Computed values

When monoclinic AgPt₃Hf₄ (Pm) is calculated with DFT-r2SCAN, the ⟨d⟩ from the Ag site to its 9 NNs is 2.860 Å.